DFT results

- F⁻ attack on a GaF₂(H₂O)-OGa(OH)₂(H₂O) cluster representing Ga₂O₃ with Ga–O bond rupture in aqueous medium, explicit solvation by 3 further H2O, 1 mol dm⁻³ etchant, mechanism in which the metal first coordinates the new ligand: ωB97M-V/SMD//B3LYP-D4 (remark: this method missed its lab check; the metal has fewer neighbors than in many solids, so may react far more easily than its film; the metal may hold too few waters; ωB97M-V's barriers on metals are below measured ones; forms with a further bridge, which can be much lower, were left out) implicit-solvent correction to the activation free energy at 25 °C 25.6 kJ mol⁻¹, zero-point vibrational energy (ZPVE) contribution to the Gibbs energy of activation at 25 °C -4.4 kJ mol⁻¹, thermal enthalpy contribution to the Gibbs free energy of activation at 25 °C -0.2 kJ mol⁻¹, activation entropy term −TΔS‡ at 25 °C -2.3 kJ mol⁻¹